DFT results

| Formula | Space group | Method | Remark | Formation energy referenced to the I4̄2m phases of CsTl₂NbTe₄ and CsTl₂NbSe₄ [meV atom⁻¹] |
|---|---|---|---|---|
| NbTl₂CsTe₂Se₂ | Fmm2 | SOGGA11-X | doubtful: it includes the strain energy of another functional's geometry | -10.43 |